DFT results

* Zr2Se3Te, neutral selenium monovacancy (site 3 of 3) in a sheet, 24-atom cell: PBEsol (remark: doubtful) vacuum work function 4.86 eV